* CrV8 (space group #139): GGA-PBEsol lattice constant a 8.832 Å, lattice constant c 2.935 Å, density 6.665 g/cm³, mean distance to the nearest neighbour 2.525 Å